When Ag2PbSiSe2Te2 (space group C2) is calculated with HSEsol, the calculated E_gap is 1.32 eV. When A15 Nb3Al (-1% uniaxial strain along [001]) is calculated with GGA-PBEsol, the V/N is 16.9 Å³/atom.